Calculated properties

crystal & symmetry & case & method & remark & result \\
\hline
ZrF3-NH2 + HF/H3O⁺ reaction (aq, Zr–N cleavage, cluster model of oxidized Zr nitride surface) & - & 3 further explicit waters, etchant at 1 mol/L, its parts already together, a path on which the metal first binds the new group & LC-ωPBE-D3(BJ)/SMD//B3LYP-D4 & this method missed its lab check; includes the metal's uptake of water; the metal may hold too few waters & complexation free energy at 25 °C (reactant complex minus separated reactants) -156.1 kJ mol⁻¹; ΔG‡(TS1) vs. separated reactants (Zr–F formation + H transfer, 25 °C) -138.4 kJ mol⁻¹; ΔG of the intermediate vs. separated reactants (bond intact, new ligand other than H2O on the metal, 25 °C) -175.4 kJ mol⁻¹; ΔG‡ of the second TS (Zr–N scission with H transfer, 25 °C) measured from the separated reactants -118.9 kJ mol⁻¹; product-complex free energy at 25 °C, referenced to the free reactants -225.0 kJ mol⁻¹ \\
a Si vacancy near the interface of Al2O3 on Si(001) & - & 3.0 Å into the Si from interface 2, the lower (001) face of Si against Al2O3, at a site bonded to 4 Si & r2SCAN & one site in one model; includes a wider rearrangement of the stack; not converged with the cell's size; the same calculation in HSE06 missed its lab check & effective correlation energy U_eff at charge state -2 0.45 eV \\
amorphous form of Ga2O3 & - & Ga atom (bonded to 4 O; to 5 O without the defect; 2.23 Å from the defect) at an O vacancy (charge +2; the missing O was bonded to 3 Ga; nearest metals Ga at 2.1 Å, Ga at 2.1 Å, Ga at 2.2 Å, Ga at 3.1 Å and Ga at 3.1 Å) & HSE06 on r²SCAN geometries & such values missed their lab check; a learned potential made the glass & C_Q (e²qQ/h) of ⁷¹Ga 19.3 MHz \\
4H-SiC & P63mc & Al on Si's site next to B on C's site, 4H polytype, charge -1, spin 1/2, on the hexagonal site of Si and the quasi-cubic site of C, about Cs symmetry, nucleus: C with 4 Si at 1.88 to 1.90 Å, 2.99 Å from the atom with the most spin & HSE06 & - & A(¹³C) principal value (smallest in magnitude) 10.7 MHz; intermediate-magnitude principal value of the ¹³C hyperfine tensor 11.0 MHz; principal ¹³C hyperfine coupling constant of largest magnitude 22.7 MHz; part of the ¹³C hyperfine constant a_iso due to core-electron spin polarization -4.03 MHz \\
interstitial Ta in a-SiN:H with 20 at.% H & - & Fermi level at mid-gap & r2SCAN & not checked against measurements; the glass is a bond-switching model & equilibrium charge state 1 e \\
Al(CH3)3(a) → Al(CH3)2(a) + CH3(a) on Mo(110) precovered with 4.5 × 10¹⁴ N(CH3)2/cm² & - & 1.12 nm² cell & optB88-vdW//rev-vdW-DF2 & the same calculation in rev-vdW-DF2 missed its lab check on clean surfaces' barriers; the layer rearranges into a higher form than its reference, and a lower one may exist; the barrier may be far too high, as the top wasn't joined to the reactant; no saddle, as the path falls straight to the products & activation energy along the proposed path, from the adsorbed reactant 1.56 eV; energy of the highest point on the proposed path relative to the gas-phase reactant 0.95 eV \\
gaseous Rh(CO)(PF3) & - & name: carbonyl(trifluorophosphine)rhodium & binary-encounter-Bethe (BEB) theory on G0W0 levels//ωB97X-D3(BJ) & not checked against measurements & k_iz (Maxwellian, T_e = 2 eV) 6.7e-16 m³/s; k_iz (Maxwellian, T_e = 3 eV) 4.1e-15 m³/s; k_iz (Maxwellian, T_e = 5 eV) 2.2e-14 m³/s; k_iz (Maxwellian, T_e = 10 eV) 1e-13 m³/s \\
the reaction Si2H6* → SiH3SiH2* + H* on Co/Si-terminated CoSi(100) precovered with 2.6 acac per nm² & - & 1.56 nm² cell, acac: acetylacetonate & RPBE//rev-vdW-DF2 & the clean surface's cell may differ in width & transition-state energy relative to that on the clean surface, both referenced to the gas phase 1.42 eV \\
amorphous gallium-zinc oxide (1:1 Ga:Zn) & - & Zn atom (bonded to 4 O; 2.28 Å from the defect) at an O vacancy holding two H (charge +2; as one H on metal and a hydroxyl; the missing O was bonded to 2 Ga and 1 Zn; nearest metals Ga at 1.7 Å, Ga at 1.9 Å, Zn at 2.3 Å, Zn at 2.7 Å and Ga at 3.4 Å) & r2SCAN & such values missed their lab check; a learned potential made the glass & electric quadrupole interaction constant C_Q(⁶⁷Zn) 29.9 MHz; quadrupolar asymmetry parameter η_Q 0.38 \\
hexagonal lanthanum oxide & P-3m1 & defect pair of a silicon substitutional on lanthanum and a nitrogen substitutional on oxygen, charge +3, spin 1/2, on the O site with 4 La at a mean 2.39 Å, about C1 symmetry, nucleus: O with 5 La at 2.41 to 2.99 Å, 3.13 Å from the atom with the most spin & HSE06 & - & ¹⁷O principal hyperfine coupling constant (smallest in magnitude) -2.04 MHz; ¹⁷O A-tensor eigenvalue of intermediate magnitude -2.06 MHz; oxygen-17 hyperfine interaction tensor eigenvalue farthest from zero -14.0 MHz; A_iso^core(¹⁷O) 3.35 MHz \\
gaseous SeCl(NHtBu) & - & name: (tert-butylamido)chloroselenium & binary-encounter-Bethe (BEB) theory on Hartree-Fock orbitals with an ωB97M-V threshold & not checked against measurements & total electron ionization cross section at 70 eV 19.5 Å²; total electron ionization cross section at 100 eV 18.8 Å²; total electron ionization cross section at 200 eV 14.8 Å²; total electron ionization cross section at 500 eV 8.55 Å²; total electron ionization cross section at 1000 eV 5.16 Å² \\
reactant complex of the gas-phase ligand exchange Cu(acac)2 + Al(C2H5)3 → Cu(C2H5)(acac) + Al(C2H5)2(acac) & - & doublet; acac: acetylacetonate & ωB97M-V//ωB97X-D3(BJ) & not checked against measurements & enthalpy minus the summed enthalpies of the isolated reactants, all at 298 K -100.1 kJ mol⁻¹ \\